DFT results

formula  symmetry  system  theory  remark  result
CaCrNiAs2  I-4m2  -  r2SCAN  -  magnetic moment at the Cr site 2.61 Bohr magnetons; magnetic moment at the Ni site -0.56 Bohr magnetons; magnetic moment at the As site -0.14 Bohr magnetons
Sb16Se21S3  P-1  -  r2SCAN+rVV10  -  minimum antimony–sulfur bond distance d$_{min}$ 2.46 angstrom; minimum antimony–selenium bond distance d$_{min}$ 2.59 angstrom
hexagonal palladium monotelluride  -  dilute Al impurity  r2SCAN  it replaces Te; with a chemical potential of -0.25 eV for the replaced atom  solution energy referenced to the solute's elemental chemical potential -0.79 eV
Cu$_2$CdSnSe$_3$S  Cm, monoclinic  Cu vacancy defect, defect formation energy minimized over growth conditions  r2SCAN with HSE06 band edges  -  ΔH$_f$ (E$_F$ = E$_{VBM}$ + E$_g$/2) 0.46 eV
barium magnesium bismuth antimonide (Ba$_2$MgBiSb)  Cmc2$_1$, orthorhombic  (010) face, terminated by Ba over Bi, from the bulk band edges  r2SCAN+rVV10  -  electron affinity χ 2.18 eV
hexagonal lanthanum sesquioxide  -  Ge-on-La substitution  r2SCAN  -  E(1+/1-) - E$_{VBM}$ 2.64 eV; E(1-/3-) - E$_{VBM}$ 3.80 eV
BaCa2Sb2  P-3m1  (0001) surface, ending in Ca over Sb  r2SCAN+rVV10  -  surface energy 0.59 J m⁻²
yttrium oxytelluride  I4/mmm, tetragonal  O on the Te site  r2SCAN with HSE06 band edges  -  E(2+/0) - E$_{VBM}$ 0.26 eV; E$_{CBM}$ - E(2+/0) 1.39 eV
ordered Ba$_{0.5}$Sr$_{0.5}$AgP  P$\bar{3}$m1, trigonal  (0001) face, terminated by half a plane of Sr over AgP  r2SCAN+rVV10  The ionisation energy lies outside the usual range, so it may be wrong  surface energy 1.12 J m⁻²
double perovskite Ba$_2$CaMoO$_6$  -  (110) face, terminated by 2 O over Ba$_2$CaMoO$_2$  r2SCAN  -  calculated electronic band gap of the surface 2.13 eV
silver(I) metaphosphate  P2$_1$/c, monoclinic  interstitial O  r2SCAN with HSE06 band edges  further charges may be stable  E(1-/2-) - E$_{VBM}$ 2.38 eV; E$_{CBM}$ - E(1-/2-) 1.44 eV
barium gold selenide (BaAu$_2$Se$_2$)  I4$_1$/amd, tetragonal  (110) face, terminated by half a plane of Au over BaSe$_2$, from the bulk band edges  HSE06  -  E$_{vac}$ − E$_{VBM}$ 6.02 eV